Simulation summary

[RPBE on r2SCAN geometries] ordered In0.5Ga0.5As, In recoil, CuAu-type ordered zincblende, As_4 first-neighbour shell, 144 atoms, T = 0 K, direction [1 0.68 -0.52] at 62° to the closest bond, passing 1.3 Å from the As atom 4.7 Å ahead, one MD run with a 10.9 eV recoil (remark: not checked against measurements): total formation energy of the relaxed residual defects = 4.04 eV
[HSE06 on r2SCAN geometries] GaN [P6_3mc], N recoil, wurtzite phase, primary knock-on atom with 4 Ga nearest neighbors, 192-atom simulation cell, T = 0 K, initial velocity along [0.11 0.08 -0.19 -1], 10° from the vector to a nearest neighbor, aimed 0.3 Å wide of the Ga atom 1.9 Å ahead, one 32.6 eV recoil event (remark: not checked against measurements): total formation energy of the relaxed residual defects = 8.04 eV
[PBEsol on r2SCAN geometries] BN [F-43m], B recoil, single 27.1 eV recoil event in a 184-atom cell at 0 K, 4-fold N coordination, launched ~3° from [110] and 38° from the vector to a bonded neighbour, initial line of flight passing 0.1 Å from the B atom 2.5 Å ahead (remark: not checked against measurements): total formation energy of the relaxed residual defects = 14.05 eV
[r²SCAN] MoS2, Mo recoil, 2H phase, one run with a 15.7 eV PKA bonded to 6 S atoms, 150-atom cell at 0 K, r2SCAN+rVV10 lattice constants, PKA launched ~3° off [0001] and 48° from the vector to a bonded neighbour, aimed 0.2 Å wide of the S atom 4.7 Å in front (remark: not checked against measurements; run without spin, though a magnetic state lies lower): total formation energy of the relaxed residual defects = 7.30 eV
[r2SCAN molecular dynamics] Sb2Te3, recoiling Te atom, tetradymite structure, bonded to 3 Sb, 140-atom cell at 0 K, at r2SCAN+rVV10's lattice, kicked along [0.68 -1 0.32 0.05], 28° from pointing at a bonded neighbour, on a line that passes 1.2 Å from the Te atom 4.1 Å ahead (remark: not checked against measurements): stored defect energy after relaxation (18.8 eV PKA) = 3.39 eV, stored defect energy after relaxation (20.6 eV PKA) = 3.32 eV
[r²SCAN] WSe2, Se recoil, 2H polytype, 3-fold W-coordinated, 150-atom supercell at 0 K, r2SCAN+rVV10 lattice constants, recoil ~3° off a bond axis, pointing towards that neighbour, 3° from the nearest bond direction, 46° from the c axis, impact parameter 0.1 Å to the W atom 2.5 Å ahead, single trajectory at a 35.7 eV recoil (remark: not checked against measurements): total formation energy of the relaxed residual defects = 9.05 eV
[r2SCAN molecular dynamics] SiC [P6_3mc], Si recoil, 4H, [1 -0.61 -0.39 0.7] PKA from one of the symmetry-inequivalent sites, CN = 4 (C), 192-atom box, 0 K, 33° off a NN direction, impact parameter b = 0.7 Å for Si at 3.0 Å downrange (remark: not checked against measurements): stored defect energy after relaxation (81 eV PKA) = 6.46 eV, stored defect energy after relaxation (88.7 eV PKA) = 10.44 eV
[PBEsol on r2SCAN geometries] Si2N2O, N recoil, single 20.6 eV recoil event, 200-atom sinoite supercell with a > b > c at 0 K, struck atom 3-fold coordinated by Si, momentum along [-0.82 0.89 1], at 38° to the direction of a bonded atom, initial line of flight passing 1.0 Å from the O atom 2.5 Å ahead (remark: not checked against measurements): total formation energy of the relaxed residual defects = 9.67 eV
[PBEsol on r2SCAN geometries] ZnGaInO4, O recoil, layered, Ga/Zn ordering, b < a < c, PKA with 2 Ga and 2 Zn nearest neighbours, 182 atoms at 0 K, fired in the [0.73 1 0.09] direction, 38° from the closest bond, track passing 0.5 Å from the O atom 3.2 Å ahead, one simulation of a 15.7 eV kick (remark: not checked against measurements): total formation energy of the relaxed residual defects = 5.12 eV
[RPBE on r2SCAN geometries] AlAs [F-43m], As recoil, one simulation of a primary knock-on atom with 4 bonds to aluminum, 0 K cell of 144 atoms, launched with 14.3 eV roughly 3° off [111] and 68° from head-on toward a bonded neighbor, launch line passing 2.1 Å from the aluminum atom 4.2 Å ahead (remark: not checked against measurements): total formation energy of the relaxed residual defects = 4.58 eV
[HSE06 on r2SCAN geometries] SiO2, recoiling Si atom, α-quartz structure, bonded to 4 O, 180-atom cell at 0 K, kicked along [-0.41 0.18 0.24 -1], 51° from pointing at a bonded neighbour, on a line that passes 1.2 Å from the O atom 1.1 Å ahead, one trajectory after a recoil of 32.6 eV (remark: not checked against measurements): total formation energy of the relaxed residual defects = 9.93 eV
[r²SCAN] AlF3, Al recoil, α-AlF3, PKA with 6 F neighbours, 176-atom cell, T = 0 K, launched ~3° off [10-10], 40° off the nearest bond, impact parameter 1.1 Å with the F atom 1.4 Å ahead, one run, PKA energy 81 eV (remark: not checked against measurements): total formation energy of the relaxed residual defects = 7.59 eV